{"formula": "Au(001)/P4mm-KNbO₃(001)/Au(001) junction in short circuit", "case": "16 cation planes thick, ending in NbO2 below and KO above, fcc Au strained to fit the film, abrupt single-domain model, polarized toward the top interface", "xc": "LDA on r2SCAN+rVV10 geometries", "remark": "not checked against measurements; sensitive to the k-mesh; a band edge is near the Fermi level in r2SCAN+rVV10, so carriers may spill into the film", "electric field in the film perpendicular to the interfaces (positive in the polarisation direction) [MV/cm]": 3.4}
{"formula": "ferroelectric Pca2_1 Hf₀.₅Zr₀.₅O₂(001) film sandwiched between W(110) electrodes under short-circuit conditions", "case": "8 cation planes thick, ordered alloy, bcc W strained to fit the film, abrupt single-domain model, polarization counted from cubic fluorite, with 1/2 O added for each outermost cation at its top interface, polarized toward the top interface", "xc": "LDA on r2SCAN+rVV10 geometries", "remark": "not checked against measurements", "electric field in the film perpendicular to the interfaces (positive in the polarisation direction) [MV/cm]": -0.2}